The (010) surface of Cs$_{2}$ZnSi (space group Cmcm, #63) (15.5 Å film) was studied in PBEsol, where its ionization energy equals 0.58 eV.
A neutral vanadium antisite on the Al site (next to 6 Al, 3 V and 3 W) in V$_{3}$WAl$_{2}$C$_{2}$ (space group P3m1, #156) (32-atom cell) was studied in N12, where its electronic density of states near the Fermi level (within about 0.4 eV) equals 0.616 states/eV per atom.
Within r2SCAN, the (110) surface of ZrPtZnIn (space group F-43m) (9.3 Å film) (remark: doubtful) is found to have a workfunction of 4.45 eV.
A sheet of TeO3 (space group C2/m) (1 layer) was studied in N12-SX, where its computed min. direct gap equals 4.876 eV and its harmonic mean of the directional hole effective masses equals 4.771 m₀.